Simulation summary

H on O's site in B-Nb2O5 (C2/c) (on the 8f site with 2 Nb neighbours at a mean 1.94 Å) was studied in HSE06, where its nearest-neighbour H–Nb distance, charge state +1 equals 1.91 angstrom, its displacement of H from the lattice site in charge state +1 equals 0.19 angstrom, its nearest-neighbour H–Nb distance, charge state 0 equals 1.92 angstrom and its displacement of H from the lattice site in charge state 0 equals 0.09 angstrom.